Bi6O8S (R-3) | r2SCANh, of the electrons alone, at long wavelengths | Δn 0.029 | refractive index 2.407
Al5Sb3Te3 (No. 25) | r2SCANh, of the electrons alone, at long wavelengths | Δn 0.009 | refractive index 2.835